| compound | space group | system | theory | remark | result |
|---|---|---|---|---|---|
| otherwise H-terminated Ge(110) | - | reaction I* + H* → HI(g) (recombinative desorption) at two bonded surface atoms (Ge-I and Ge-H), A = 1.36 nm² per surface cell | transition-state theory on HSE06-D3(BJ)//r2SCAN+rVV10 with a ωB97M-V cluster correction | r2SCAN+rVV10 missed its lab check on barriers; the products lie above the transition state | log10 of the rate coefficient for crossing the barrier, in s⁻¹, at 300 °C -4.8; log10 of the rate coefficient for crossing the barrier, in s⁻¹, at 400 °C -2.1; log10 of the rate coefficient for crossing the barrier, in s⁻¹, at 500 °C -0.1 |
| M-phase (P21/c) ZrO₂ (001) film with 6 layers of metal ions and vacuum on both sides | - | 2×1 cell with bare faces: 1 La substituted for Zr, 1 H_i, 54 Å² cell, dopant layer = 2nd cation layer from the surface | one-shot HSE06 on r2SCAN+rVV10 orbitals and geometries | not checked against measurements; the k-mesh can miss a band edge | ionisation potential of the dopant-side surface 8.56 eV; ionization potential on the side away from the dopants 8.87 eV; χ (dopant-side surface) 3.07 eV; E_vac − E_CBM at the far surface 3.38 eV; computed band gap Eg (counting any surface states) 5.49 eV |
| amorphous gallium-zinc oxide (5:1 Ga:Zn) | - | O atom (bonded to 3 Ga at 1.87 to 1.95 Å) (the higher in coupling of 2 such), undefected host, quenched structure no. 4 | LAK on r2SCAN geometries | such values missed their lab check; a learned potential made the glass | ¹⁷O quadrupolar coupling constant C_Q 4.56 MHz |
| Ru(0001), with a full layer of H in fcc hollows | - | N atom (bonded to 2 C and Al) of intact adsorbed Al(NMe2)3, coverage 0.99 per nm² | RPBE ΔSCF on r2SCAN+rVV10 geometries | not checked against measurements; a bond of the surface opens; the hole is probably overscreened in this small cell | core-level N 1s binding-energy shift (relative to N bonded to 2 C and Al in gaseous Al(NMe2)3, after adding the adsorbate-free surface's work function) -1.20 eV |
| amorphous SiO2 with 4.1 OH per nm² | - | etch step (*O)2SiCl2 + HCl(g) + H2O(g) → (*O)SiCl3 + *OH + H2O(g) (HCl breaking the Si-O back bond, with H2O as the proton's relay; once the site has reacted with 1 HCl), at the Si that starts bonded to O at 1.60, O at 1.61, Cl at 2.02 and Cl at 2.04 Å, whose 1.61 Å bond breaks, 1.45 nm² cell | r2SCAN+rVV10 | not checked against measurements; a proton is already shared or passed in the adsorbed state; one patch of a glass that a learned potential made; one site of one small amorphous model; the surface is metastable, as it has a lower form | ΔE_ads of the co-adsorbed reactant pair (negative if favorable) -1.27 eV |
| the reaction MoH2Cp2* → MoHCp2* + H* on Mo(110) precovered with 1.1 (Cp) per nm² | - | 1.75 nm² cell | harmonic transition-state theory on RPBE//rev-vdW-DF2 | an adsorbate's ring lies on the surface, and has nearly left its metal; it may split as it lands; may be too fast, as any rise to the separated fragments isn't counted | log10 k_fwd (s⁻¹) at 200 °C 12.1 |
| subsurface O interstitial at the Rh(211) stepped surface | - | O coverage of 1.4 atoms/nm², most favorable site at most 2.15 Å beneath the surface | rev-vdW-DF2 | - | maximum displacement of the host atoms 1.00 Å; energy penalty for host lattice deformation 1.56 eV |
| (211) twin boundary in θ-CuAl₂ with Sn at the Al site | - | 1.36 at/nm² of solute | r2SCAN + Landauer transport | this method missed its lab check on pure metals' clean boundaries; may include another fault beside the boundary; may not be converged | ΔRA relative to the clean boundary 0.004 fΩ m²; specific resistance 0.918 fΩ m²; average reflection probability R 46.6 %; Landauer G/A 0.5077 ×10¹⁵ S/m² |
| amorphous indium-gallium oxide (2:1 In:Ga) | - | O atom (bonded to 2 In and 1 Ga; to 3 In and 1 Ga without the defect; 2.74 Å from the defect) at an O vacancy holding two H (charge +2; as one H on metal and a hydroxyl; the missing O was bonded to 1 In and 2 Ga; nearest metals Ga at 2.0 Å, Ga at 2.1 Å, In at 2.4 Å, In at 3.0 Å and Ga at 3.7 Å) | LAK on r2SCAN geometries | such values missed their lab check; a learned potential made the glass | ¹⁷O quadrupolar coupling constant C_Q 4.85 MHz |
| pseudomorphic Al₀.₂₅Ga₀.₇₅N/GaN(0001) | - | Ga atom (bonded to 3 N at 1.86 to 1.87 Å; 2.4 Å from the defect's centre; 3.4 Å into the GaN from the interface at the Ga face (0001) of GaN) at an N vacancy (charge +3; 4.2 Å into the GaN from the interface at the Ga face (0001) of GaN) in a stack | hybrid DFT (HSE06) | one small model of the interface; the alloy is an ordered stand-in | IAO atomic charge of gallium in the electronic ground state 0.89 e |
| Al₃Nb | I4/mmm | Ag(Al) defect, most favorable crystallographically distinct site, rich conditions limited only by the pure elements or spontaneous vacancies, no other intermetallics or compounds included | RPBE on r2SCAN geometries | not checked against measurements | heat of solution of bulk silver at the Nb-rich limit 0.43 eV; heat of solution of bulk silver at the Al-rich limit 0.99 eV |
| gas-phase reaction SiH(CH₃)(OCH₃)₂ + CH₃OH → SiH(OCH₃)₃ + CH₄ | - | - | transition-state theory with Eckart tunneling on ωB97M-V//ωB97X-D3(BJ) | this method missed its lab check on rates | log₁₀ of the rate coefficient in cm³ molecule⁻¹ s⁻¹ at 100 °C in the high-pressure limit -36.1; log₁₀ of the rate coefficient in cm³ molecule⁻¹ s⁻¹ at 200 °C in the high-pressure limit -31.8; log₁₀ of the rate coefficient in cm³ molecule⁻¹ s⁻¹ at 300 °C in the high-pressure limit -28.9; log₁₀ of the rate coefficient in cm³ molecule⁻¹ s⁻¹ at 400 °C in the high-pressure limit -26.8 |
| reaction Ti(CH3)Cl3* → Ti(CH2)Cl3* + H* on Al-terminated γ-TiAl(110) precovered with 8.8 CH3 per nm² | - | in-plane cell area 1.37 nm² | rev-vdW-DF2 | this method missed its lab check on clean surfaces' barriers; the surface itself rearranges; the layer has a lower arrangement that the search missed; the search may have missed a lower arrangement of the layer; may include a further rebuilding of the surface; the layer is metastable; only an estimate, as no saddle converged | Ea from the adsorbed reactant 1.29 eV |
| oxygen interstitial near the interface between orthorhombic Hf₀.₅Zr₀.₅O₂(100) and amorphous SiO₂ | - | depth 0.8 Å in amorphous SiO₂ measured from interface 2, bonds to 1 O and 1 Si in the +2 charge state and to 1 Hf and 2 Si in the -2 state | hybrid DFT (HSE06) | one site in one model | net magnetic moment (spin only) in charge state 0 0.00 Bohr magnetons; length of the shortest bond formed by the O atom, with O, in the 0 charge state 1.429 Å; q_IAO(O), charge state 0 -0.43 e |
| alpha-Al₂O₃ | R3̄c | Tc(Al) defect, net magnetization 1 μB (q = -1), 0 μB (q = -2) | DD-r2SCAN | - | mass-weighted displacement ΔQ between charge states -1 and -2 1.52 amu^½ Å; largest shift in atomic position between the relaxed -1 and -2 charge states 0.10 Å |
| cleavage of the Si–C bond in Si(OH)₂F-CH₂SiH₃ (model cluster for SiC or SiCO) by aqueous NH₂O⁻ | - | 3 additional explicit H₂O, etchant at 1 mol L⁻¹, associative reaction path | ωB97M-V/SMD//B3LYP-D4 | this method missed its lab check | relative Gibbs energy of the post-reaction complex (25 °C, separated reactants as zero) -105.1 kJ mol⁻¹ |
| W interstitial in carbon-doped oxide (SiCOH) with CH3:Si = 2:3 | - | charge state 0, averaged over cells | HSE06 on r2SCAN geometries | not checked against measurements; the glass is a bond-switching model; an electronic state is unsure; a saddle is unconfirmed; a lower path may be missing; charge or spin leaves the guest in some cells | Em for migration 10 Å away from the lowest-energy site 5.61 eV |
| HfZrO4 | Cmmm | interstitial Pt | r2SCAN with HSE06 band edges | a lower state may be missing; such peaks were too low in GaN | emission peak energy for radiative electron capture in charge state +1 1.30 eV |
| gas-phase dissociation TeH(NHtBu) → TeH + NHtBu | - | - | PBE0-D3(BJ)//ωB97X-D3(BJ) | not checked against measurements | D_0 1.90 eV |
| amorphous In-Ga-Zn-O (In:Ga:Zn = 1:2:1) | - | O atom (bonded to 1 In, 1 Ga and 2 Zn at 1.92 to 2.15 Å), undefected host, quenched structure no. 6 | r2SCAN with semicore states | such values missed their lab check; a learned potential made the glass; the sign means little, as η is near 1 | ¹⁷O quadrupolar coupling constant C_Q 2.87 MHz |
| adsorbed N atom (N_ad) on free-standing monolayer 1T-ZrS₂ | - | - | hybrid DFT (HSE06) | the same atoms are lower as another defect; not checked against measurements | formation energy of the neutral defect relative to gas-phase N₂ 3.20 eV |
| additional tungsten atom in the amorphous Si₄O₅N₂ matrix | - | charge state 0, averaged over cells | HSE06 on r2SCAN geometries | not checked against measurements; a learned potential made the glass; an electronic state is unsure | Em for migration 10 Å away from the lowest-energy site 4.20 eV |
| Al | Fm3̄m | Si_Al + H_i defect complex, 108-site supercell, pair separation 4.36 Å, 1 common host neighbor, H coordinated by 4 Al | RPBE on rescaled r2SCAN geometries | not checked against measurements | binding energy (positive for attraction) 0.005 eV |
| zinc-blende SiGe | - | Ag(Si) defect, an ordered alloy, charge +1, spin 1, about Cs symmetry, nucleus: Si with 4 Ge at 2.40 Å, 5.97 Å from the atom with the most spin, mean of 4 alike | hybrid DFT (HSE06) | the isotropic part lacks core polarization | eigenvalue of A(²⁹Si) closest to zero -2.27 MHz; intermediate-magnitude principal value of the ²⁹Si hyperfine tensor -2.40 MHz; ²⁹Si A-tensor eigenvalue of greatest magnitude -6.02 MHz |